r2SCAN run on Sc3Co2Sn4 [C2/m] finished: resistivity × MFP, worst axis = 41.5 ×10⁻¹⁶ Ω m²
r2SCAN run on ThNi [Pnma] finished: resistivity × MFP, worst axis = 26.0 ×10⁻¹⁶ Ω m², current spin polarisation P = -13 %
r2SCAN run on ZrMn6Si6 [P6/mmm] finished: resistivity × MFP, worst axis = 48.3 ×10⁻¹⁶ Ω m²
r2SCAN run on ZnMnCrS4 [Imma] finished: resistivity × MFP, worst axis = 67.9 ×10⁻¹⁶ Ω m², current spin polarisation P = 100 %
r2SCAN run on Ba2AuZn [Amm2] finished: resistivity × MFP, worst axis = 33.4 ×10⁻¹⁶ Ω m²
r2SCAN+rVV10 run on Cs2Pa2USe6 [C2/m] finished: resistivity × MFP, worst axis = 586 ×10⁻¹⁶ Ω m², current spin polarisation P = 100 %
r2SCAN run on Ba2Rh5Ge4 [Fmmm] finished: resistivity × MFP, worst axis = 43.7 ×10⁻¹⁶ Ω m²
r2SCAN run on La2CoGaC [P4/mmm] finished: resistivity × MFP, worst axis = 32.5 ×10⁻¹⁶ Ω m²
r2SCAN run on TiRh2Pt5 [Pbam] finished: resistivity × MFP, worst axis = 20.3 ×10⁻¹⁶ Ω m²
r2SCAN run on Ca2Pd4Ga5 [Fmmm] finished: resistivity × MFP, worst axis = 19.9 ×10⁻¹⁶ Ω m²
r2SCAN run on Nb2Ru3Ga [Cmmm] finished: resistivity × MFP, worst axis = 48.2 ×10⁻¹⁶ Ω m²
r2SCAN run on TiNiCu [Pnma] finished: resistivity × MFP, worst axis = 23.6 ×10⁻¹⁶ Ω m²
r2SCAN run on Ba3RuN3 [Cmcm] finished: resistivity × MFP, worst axis = 378 ×10⁻¹⁶ Ω m²
r2SCAN run on Fe6Ni5Rh [Cmmm] finished: resistivity × MFP, worst axis = 9.37 ×10⁻¹⁶ Ω m², current spin polarisation P = 37 %
r2SCAN run on PtCu2Sn8 [C2/m] finished: resistivity × MFP, worst axis = 25.4 ×10⁻¹⁶ Ω m²
r2SCAN run on Y2ScIr4Ga3 [P-4m2] finished: resistivity × MFP, worst axis = 20.4 ×10⁻¹⁶ Ω m²
r2SCAN run on Ni6Ge2As [P-62m] finished: resistivity × MFP, worst axis = 23.6 ×10⁻¹⁶ Ω m²
r2SCAN run on Pd9InAl2 [P4/mmm] finished: resistivity × MFP, worst axis = 11.4 ×10⁻¹⁶ Ω m²
r2SCAN run on TaRhAuZn [P4mm] finished: resistivity × MFP, worst axis = 19.4 ×10⁻¹⁶ Ω m²
r2SCAN run on YCoSn3 [I4mm] finished: resistivity × MFP, worst axis = 29.6 ×10⁻¹⁶ Ω m²
r2SCAN+rVV10 run on SrPdBi2 [P4/nmm] finished: resistivity × MFP, worst axis = 66.0 ×10⁻¹⁶ Ω m²
r2SCAN run on Sc2ZrRh5Si2 [P4/mbm] finished: resistivity × MFP, worst axis = 88.5 ×10⁻¹⁶ Ω m²
r2SCAN run on Ca3Sn [P63/m] finished: resistivity × MFP, worst axis = 49.5 ×10⁻¹⁶ Ω m²
r2SCAN run on Pd4Au3Sb [I4/mmm] finished: resistivity × MFP, worst axis = 17.6 ×10⁻¹⁶ Ω m²
r2SCAN run on LaAu2Ga [P6_3/mmc] finished: resistivity × MFP, worst axis = 22.8 ×10⁻¹⁶ Ω m²
r2SCAN run on Cu2Ag2Au3 [Cmmm] finished: resistivity × MFP, worst axis = 12.3 ×10⁻¹⁶ Ω m²
r2SCAN run on CrRh2Pt [I-4m2] finished: resistivity × MFP, worst axis = 9.52 ×10⁻¹⁶ Ω m²
r2SCAN run on TiCr6P4 [P-6m2] finished: resistivity × MFP, worst axis = 90.3 ×10⁻¹⁶ Ω m²
r2SCAN run on La2Au2Zn [P4/mbm] finished: resistivity × MFP, worst axis = 16.1 ×10⁻¹⁶ Ω m²
r2SCAN run on Zr6PdP2 [P-62m] finished: resistivity × MFP, worst axis = 27.5 ×10⁻¹⁶ Ω m²
r2SCAN run on ScPtIn5 [P4/mmm] finished: resistivity × MFP, worst axis = 27.7 ×10⁻¹⁶ Ω m²
r2SCAN run on MnFeSn4 [I422] finished: resistivity × MFP, worst axis = 26.1 ×10⁻¹⁶ Ω m²